C12H8CuN10 (#14) by r2SCAN+rVV10 shifted to the HSE06 gap -> refractive index at long wavelengths 1.72, electronic permittivity 2.96, refractive index at 589 nm 1.75, birefringence at long wavelengths 0.106, birefringence at 589 nm 0.113, Abbe number 38